Calculated properties

We ran r2SCAN+rVV10 with HSE06 band edges on phosphorene monolayer supported on VTe2 (remark: this method failed a lab check: a barrier's change between two contacts, against spectra) and found that its barrier height Φ_Bn is 0.938 eV and its barrier height Φ_Bp is 0.579 eV.
When the InxAl1−xAs (x = 0.5)–In0.6875Al0.3125As0.9375Sb0.0625 heterointerface grown on AlP0.4375Sb0.5625(001) is calculated with HSE06 with spin–orbit coupling, the conduction-band edge of the second layer above that of the first layer is -0.288 eV, the valence-band edge of the first layer above that of the second layer is -0.296 eV, the calculated band gap of the first layer is 1.45 eV and the calculated band gap of the second layer is 0.869 eV.